First-principles data

compound; space group; system; method; remark; surface energy σ [J/m²]
Cu₈Ge₃ (113); C2/m, #12; -; DFT (r2SCAN); -; 0.83
SrPd₂Al₉ (001); I4₁/amd, #141; -; DFT (r2SCAN); -; 0.81
La₃Ga₄ (32̄1̄2); R3̄, #148; -; DFT (r2SCAN); -; 0.88
BaSn₃S₄ (111̄); Pm, #6; -; r2SCAN+rVV10; -; 0.43
CaHf₄N₆ (100); C2/m, #12; -; DFT (r2SCAN); may be polar; 2.13
FeRu₁₆Si₁₅ (331); Fm3̄m, #225; -; DFT (r2SCAN); -; 2.06
Ta₁₈MoGe₁₁ (110); C2, #5; -; DFT (r2SCAN); -; 1.70
SrCdAl₃ (110); I4̄m2, #119; -; DFT (r2SCAN); -; 1.01
MoCoP₂ (101̄4); P6₃/mmc, #194; spin polarisation off; DFT (r2SCAN); -; 1.84
CuCd₈In₁₅Br₃₂ (021); Cm, #8; -; DFT (r2SCAN); -; 0.13
Dy₃U₂Ru₄ (001); I4/mmm, #139; -; DFT (r2SCAN); -; 1.34
AgRu(SO₄)₂ (001); C2/m, #12; -; DFT (r2SCAN); -; 0.37